Computed values

orthorhombic LaAlTa2O8 [Cmmm, no. 65] | r²SCAN+rVV10 | heat of formation: -3.21 eV atom⁻¹
monoclinic Sn4AsSbBr2 [P2/m, no. 10] | GGA-PBEsol | heat of formation: -0.32 eV atom⁻¹
trigonal HfTaNbC3 [P3m1, no. 156] | PET-MAD-S 1.6 (machine-learned potential) | heat of formation: -0.88 eV atom⁻¹
hexagonal V4GaAlN2 [P-6m2, no. 187] | GGA-PBEsol | heat of formation: -0.90 eV atom⁻¹
triclinic MgCd3Hg2Se2Te4 [P1, no. 1] | LDA (remark: doubtful: it includes the strain energy of another functional's geometry) | heat of formation: -0.41 eV atom⁻¹
tetragonal WRh2Al3 [P4/mmm, no. 123] | optPBE-vdW | heat of formation: -0.64 eV atom⁻¹
hR24-WB3 [R-3m, no. 166] | RPA@r²SCAN | heat of formation: -0.28 eV atom⁻¹
trigonal CaLaPd2As2 [P-3m1, no. 164] | r²SCAN | heat of formation: -1.25 eV atom⁻¹
orthorhombic CdAlInO4 [Imma, no. 74] | r²SCAN+D3(BJ) | heat of formation: -2.19 eV atom⁻¹
rhombohedral BaLa2Co [R3m, no. 160] | BLYP (remark: doubtful: it includes the strain energy of another functional's geometry) | heat of formation: -0.12 eV atom⁻¹
orthorhombic SrCaNi2C2 [Fmmm, no. 69] | BLYP | heat of formation: -0.16 eV atom⁻¹
cubic V7Ge [Pm-3, no. 200] | PET-OMat-S (machine-learned potential) | heat of formation: -0.17 eV atom⁻¹
orthorhombic AuCu3In2 [Amm2, no. 38] | N12 | heat of formation: -0.05 eV atom⁻¹
tetragonal YScAu [I4mm, no. 107] | SevenNet-l3i5 (machine-learned potential) | heat of formation: -0.55 eV atom⁻¹
trigonal BaSrSi8O18 [P312, no. 149] | r²SCAN | heat of formation: -3.09 eV atom⁻¹
orthorhombic ZrAuIn [Cmcm, no. 63] | HSE06 (remark: doubtful: it includes the strain energy of another functional's geometry) | heat of formation: -0.47 eV atom⁻¹
cubic Be2Zn [Fd-3m, no. 227] | r²SCAN | heat of formation: 0.04 eV atom⁻¹
hexagonal ScNiSi [P-62m, no. 189] | LDA (remark: doubtful: it includes the strain energy of another functional's geometry) | heat of formation: -0.84 eV atom⁻¹
monoclinic AgTaWMo [Pm, no. 6] | GGA-PBEsol | heat of formation: 0.30 eV atom⁻¹
monoclinic Cs4Sn4Br5Cl7 [Pm, no. 6] | rev-vdW-DF2 | heat of formation: -1.61 eV atom⁻¹
Ga2AlP2Sb [I-4m2] | PET-OMat-S (machine-learned potential) | heat of formation: -0.34 eV atom⁻¹
tetragonal ScZrTi2Sb2 [I4mm, no. 107] | TM | heat of formation: -0.78 eV atom⁻¹
rhombohedral MgCrF6 [R-3, no. 148] | r²SCAN | heat of formation: -3.17 eV atom⁻¹
cubic SnHfO3 | rSCAN | heat of formation: -2.54 eV atom⁻¹
WTaMo4 [Cmmm] | r²SCAN | heat of formation: -0.10 eV atom⁻¹
tetragonal LaMoN2 [P4/mmm, no. 123] | TM | heat of formation: -1.09 eV atom⁻¹
orthorhombic Ti2NbAl5 [Pmmm, no. 47] | GGA-PBEsol | heat of formation: -0.40 eV atom⁻¹
monoclinic PbCu2SiSe2Te2 [C2, no. 5] | r²SCAN | heat of formation: -0.24 eV atom⁻¹
tetragonal Ba2SrNBi [P4/mmm, no. 123] | HSE06 | heat of formation: -0.88 eV atom⁻¹
rhombohedral Cs4ZnAsP [R3m, no. 160] | r²SCAN | heat of formation: -0.56 eV atom⁻¹
SnO2 [I-4] | r²SCAN | heat of formation: -1.39 eV atom⁻¹; vs expt.: SnO2 (tetragonal, P42/mnm): formation enthalpy = -577.63 kJ/mol, or -1.9956 eV/atom (298 K)
CaCdMgSi2 [I-4m2] | HSE06 | heat of formation: -0.25 eV atom⁻¹